1. La2CCl (space group #166): BEEF-vdW mean density of states in a window of roughly ±0.2 eV centred on EF 0.460 states/eV per atom, average Fermi velocity 4.109 10⁵ m/s, isotropically averaged Drude plasma energy 3.211 eV, ωp (basal plane) 3.784 eV, c-axis Drude plasma frequency 1.514 eV, directionally averaged resistivity–mean free path product 21.78 10⁻¹⁶ Ω m²
2. Y3SbTe2 (space group #164): r²SCAN electron-phonon resistivity at 300 K 35 μΩ·cm
3. palladium dioxide (space group #186), +1% (0001) biaxial strain: r2SCAN+D3(BJ) V/N 11 Å3/atom
4. Cs2Pb2I2Cl3Br (space group #38): r²SCAN V/N 40 Å3/atom
5. YSc2S3 (space group #164): HSE06 bulk modulus 106 GPa
6. Rb4PbP2 (space group #166): HISS calculated bandgap energy 0.0 eV
7. Au6In (space group #123): SevenNet-l3i5 (machine-learned potential) isotropic shear modulus μ (Hill approximation) 10.58 GPa, isotropic Young's modulus in the Voigt–Reuss–Hill (VRH) scheme 30.70 GPa, single-crystal elastic constant C11 124.2 GPa, single-crystal elastic constant C12 112.1 GPa, single-crystal elastic constant C13 94.09 GPa, single-crystal elastic constant C33 109.5 GPa
8. BaPtAl6 (space group #123): PET-OMAD-S (machine-learned potential) isotropic shear modulus μ (Hill approximation) 40.87 GPa, isotropic Young's modulus in the Voigt–Reuss–Hill (VRH) scheme 102.8 GPa, single-crystal elastic constant C11 130.2 GPa, single-crystal elastic constant C12 30.10 GPa, single-crystal elastic constant C13 50.09 GPa, single-crystal elastic constant C33 115.9 GPa
9. Y2AlSi2 (space group #71), +0.5% (001) biaxial strain: MS2 mean density of states in a window of roughly ±0.2 eV centred on EF 0.457 states/eV per atom
10. calcium chloride (space group #225): G0W0+BSE n_BSE(589 nm) 1.814 [experimental value: CaCl2 (phase not stated): refractive index = 1.52 (orthorhombic)]
11. Ga3AlAs2N2 (space group P3m1): PBEsol mean density of states in a window of roughly ±0.2 eV centred on EF 0.103 states/eV per atom
12. K2AcAlSe4 (space group P2/m): MACE-MPA-0 (machine-learned potential) isotropic shear modulus μ (Hill approximation) 17.06 GPa, isotropic Young's modulus in the Voigt–Reuss–Hill (VRH) scheme 43.85 GPa, isotropic Poisson ratio (VRH) 0.285, polycrystalline longitudinal sound velocity 3.567 km/s, shear sound speed (polycrystalline) 1.955 km/s, θD^el 208.5 K
13. Ti2GaN (space group R3m), on the lattice of Ti2AlN: r²SCAN basal-plane ρλ 14.10 10⁻¹⁶ Ω m², c-axis resistivity–mean free path product 22.39 10⁻¹⁶ Ω m²
14. In2Ga2N3Sb (space group #38): PBEsol V/N 17 Å3/atom
15. TaW2S4 (space group #12): PBEsol bulk modulus 147 GPa
16. BaAuZnIn (space group #160): r²SCAN electron-phonon resistivity at 300 K 63 μΩ·cm
17. AlInSSe2 (space group #9): PET-OMAD-S (machine-learned potential) isotropic shear modulus μ (Hill approximation) 16.27 GPa, isotropic Young's modulus in the Voigt–Reuss–Hill (VRH) scheme 39.82 GPa, maximum zone-centre phonon frequency ω_max of the modelled cell 480.4 cm^-1, E_mix (ref. Al2SSe2 and In2SSe2, both Cc) 4.432 meV atom⁻¹, isotropic Poisson ratio (VRH) 0.223, polycrystalline longitudinal sound velocity 3.274 km/s
18. ordered Mg0.75Zn0.25Te (space group #166): HSE06 calculated direct gap Eg,dir 0.730 eV
19. Al2SeS (space group Pmn21): r²SCAN (remark: without LO-TO splitting) highest Γ-point phonon frequency 478 cm^-1
20. Fe6Co4NiPd (space group #12): r²SCAN (remark: doubtful: it relaxed to a cell whose proportions differ from the given one's by over 8%) lowest q = 0 optical phonon frequency ν_opt (minus sign if imaginary) -108.3 cm^-1
21. Ga2AlN2As (space group #156): r2SCAN+SOC V/N 14 Å3/atom
22. Mg2Zn2S3Te (space group #160), +0.75% (0001) biaxial strain: PBEsol (remark: without LO-TO splitting) highest Γ-point phonon frequency 387 cm^-1
23. NiAlSb (space group #216): SevenNet-l3i5 (machine-learned potential) ΔHf -0.4 eV per atom
24. 27R-silicon carbide, under uniaxial strain of +2% in the [0001] direction, other dimensions fixed: HSE06 calculated bandgap energy 2.9 eV [experimental value: unstrained SiC (4H, P63mc): band gap = 3.26 eV (below 5 K)]